DFT results

N$_2$OSi$_2$ [Cmc2$_1$, #36], silicon–oxygen divacancy
functional: HSE06
remark: v_O–v_Si(-4) may not be converged; v_Si(-4) may not be converged; v_Si can rearrange into a lower defect
binding energy E$_b$ (> 0 is attractive) for E$_F$ at the CBM: 0.25 eV

NpAsSe [P21/m], (001) surface, ending in Se over Np
functional: r²SCAN
direction-averaged surface stress (tensile positive): 2.7 N/m

Ba$_3$P$_2$Se$_8$ [P2$_1$/c, #14], Mn atom occupying a Ba lattice site, 4e site (0.42, 0.52, 0.33)
functional: r2SCAN+rVV10 with HSE06 band edges
acceptor ionization energy (0/-): 2.00 eV
trap depth E$_c$ − E$_t$ (0/-): 0.03 eV

AlGaSe$_6$Zn$_3$ [R3, #146], (11$\bar{2}$0) surface plane, terminated by GaAlSe$_3$ over Zn$_2$Se$_3$, from the bulk band edges
functional: HSE06
VBM depth below vacuum: 6.76 eV

ScPdGe [P-62m], dilute Te solute
functional: r²SCAN
remark: it replaces Ge
enthalpy of dissolution per solute atom at saturation: 0.65 eV
volume change of the host lattice: 9.1 Å³ per solute atom

LuNb0.75Ta0.25O4 [C2/c], random alloy
functional: r²SCAN
mixing enthalpy ΔH$_{mix}$: 0.2 meV/atom
interaction parameter Ω: 0.008 eV per shared site
density: 8.26 g/cm^3
relative volume deviation from Vegard's law: 0.0 %

BaLaPt2Zn2 [P-3m1], (10-10) surface, ending in Zn (out of PtZn) over Pt (out of PtZn) and BaLa
functional: r²SCAN
electron work function: 3.52 eV

Al$_4$CaS$_7$ [Pmn2$_1$, #31], vacancy on the Al sublattice, Wyckoff position 4b at (0.25, 0.84, 0.73)
functional: r2SCAN with HSE06 band edges
trap level E$_t$ − E$_v$ (-/3-): 2.60 eV
trap depth E$_c$ − E$_t$ (-/3-): 1.91 eV

RuSiTa [Ima2, #46], Ru and Ta on each other's sites, charge: 0
functional: r²SCAN
total energy change on exchanging the positions of two nearby atoms: 0.89 eV

Al7BN8 [Cm], interstitial N
functional: r2SCAN with HSE06 band edges
remark: further charges may be stable
emission FWHM at room temperature for hole capture in charge state -1: 0.74 eV

Mg$_2$S$_2$SeZn [Cmc2$_1$, #36], F atom occupying a Se lattice site
functional: r2SCAN with HSE06 band edges
emission FWHM at room temperature for hole capture in charge state 0: 0.62 eV

Ag$_2$GaInO$_4$ [P$\bar{3}$m1, #164], (10$\bar{1}$0) surface plane, terminated by AgO$_2$ over InGa
functional: r²SCAN
calculated energy gap at the surface: 0.65 eV

cubic GaP, complex of a Si atom occupying a Ga lattice site and an O atom occupying a P lattice site
functional: HSE06
total magnetisation (charge state +2): 0 Bohr magnetons
total magnetisation (charge state 0): 0 Bohr magnetons

RhSb [Pnma], (001) surface, ending in Sb over Rh
functional: r²SCAN
electron work function: 4.68 eV

H$_3$KS$_2$ [Cmc2$_1$, #36]
functional: r2SCAN+rVV10
cell volume per atom: 16.8 A^3/atom

ordered Cd$_{0.2}$Zn$_{0.8}$S [P3m1, #156], Zn self-interstitial
functional: r2SCAN with HSE06 band edges
remark: further charges may be stable
trap level E$_t$ − E$_v$ (2+/+): 1.57 eV
trap depth E$_c$ − E$_t$ (2+/+): 1.00 eV
trap level E$_t$ − E$_v$ (+/0): 1.77 eV
donor ionization energy (+/0): 0.80 eV